formula; space group; case; measured; theory; remark; result
Al3As2PO12; C2; -; -; PBE; -; energy of mixing ΔE_mix (reference states: AlAsO4 and AlPO4, both in space group P3121) 0.964 meV/atom
ordered Ga0.8Al0.2As; R3m; (11-20) surface plane, film thickness 6.1 Å; -; PBE; -; surface energy 0.63 J m⁻²
GeSb2SeTe3; R3m; sheet, 2 layers; -; r²SCAN; -; theoretical Eg 0.15 eV
NaMo3Se3; P6_3/m; (0001) surface plane, film thickness 6.8 Å; -; vdW-DF-cx; doubtful: it includes the strain energy of another functional's geometry; surface energy 1.19 J m⁻²
TiSnS4; P2/m; sheet, 1 layer; -; r2SCAN+rVV10; -; enthalpy of formation -0.96 eV per atom
HfZrN2; Pmma; O substituting for N (next to 4 Hf and 2 Zr), 1 in 16; -; PBEsol; -; ΔE_sub -1.44 eV
TiW2; Fmmm; (100) surface, 7.9 Å film; -; PBEsol; -; theoretical Eg 0.00 eV
monoclinic HfO2; -; (001) surface plane, film thickness 5.2 Å; HfO2 (phase not stated): electron affinity = 2.5 eV; RPBE; -; E_vac − E_CBM 2.40 eV
HfZrTi2Si8; Cm; Ta substituting for Ti, 1 in 4; -; LDA; doubtful: it includes the strain energy of another functional's geometry; ΔE_sub 0.91 eV
SbGaSe2Te; R3m; sheet, 3 layers; -; PBE+D3(BJ); -; cleaving energy 0.50 J m⁻²
HoN; Fm-3m; -; ordered moment = 8.9 μB (rock salt, for Ho); PBEsol; -; "average Fermi velocity 0.583 10⁵ m/s; highest spin moment of any atom 3.844 Bohr magnetons"
ordered Sc0.5In0.5N; P4/mmm; (110) surface plane, film thickness 9.1 Å; -; rSCAN; doubtful: it includes the strain energy of another functional's geometry; surface energy 1.06 J m⁻²